Computed values

compound & space group & case & method & mean atomic volume [Å3/atom] \\
\hline
AuAgHg2 & Pmm2 & -1.5% biaxial strain in the (001) plane & DFT (PBEsol) & 18.6 \\